Computed values

crystal; space group; case; theory; remark; result; experimental value
In3AlGaAs5; Cm; (0 1 0) surface plane, d_slab = 8.4 Å; DFT (PBEsol); -; valence band maximum below the vacuum level 5.0 eV; -
ilmenite-type ZnTiO3; -; (10-11) surface plane, d_slab = 8.4 Å; DFT (r2SCAN); -; EA 3.8 eV; -
AgBiS2; R-3m; (11-20) surface, 4.0 Å film; DFT (PBE); doubtful: it includes the strain energy of another functional's geometry; surface energy per unit area 0.2 J m-2; -
ZnBi2Se4; R-3m; freestanding sheet, 1 monolayer; PBE+D3(BJ); -; E_f -0.4 eV per atom; -
Ba6SiGeO10; I-42m; -; rigid-ion Morse (force field); -; θD^el 316.8 K; -
vacancy-ordered double perovskite Cs2PtI6; -; substitutional Ga impurity at the Pt site, 1 out of 4; PET-OMat-S (machine-learned potential); -; substitutional energy -0.3 eV; -
Hf3TaTi4Si8; Pm; -; RPBE; -; DOS near EF (about ±0.4 eV) 0.392 states/eV per atom; -
rutile HfO2; P4_2/mnm; (1 0 0) surface plane, d_slab = 7.2 Å; DFT (LDA); -; calculated electronic band gap 3.8 eV; bulk HfO2 (phase not stated): band gap 6.0 eV
LaYCl6; P-6; -; DFT (PBEsol); -; "lattice parameter along the a axis 7.360 Å; lattice parameter c 4.157 Å"; -
ZnCd3Se4; I-42m; sheet, 1 layer; PBE+D3(BJ); -; cleavage energy Ecl 0.5 J m-2; -
GaB3P4; P-43m; -; DFT (LDA); doubtful: it includes the strain energy of another functional's geometry; enthalpy of mixing ΔH_mix from the F-43m end members GaP and BP 208.0 meV atom⁻¹; -
ZnSe; Imm2; substitutional P impurity at the Se site, biaxial ε∥ = -0.75% on (110), doping level 1/16; DFT (PBEsol); -; "lattice parameter along the a axis 3.957 Å; lattice parameter b 3.990 Å; lattice parameter c 5.596 Å; avg. dopant–NN distance (4 neighbors) 2.290 Å; ΔV/V (per-atom volumes) -0.501 %"; -